DFT results

monoclinic ZrO2 (space group P21/c), As on O's site, on the 4e site with 3 Zr + 1 O neighbours at a mean 2.21 Å by HSE06 → shortest As–Zr bond length, q = -1 2.48 Å, off-centre displacement of the As atom at charge -1 1.01 Å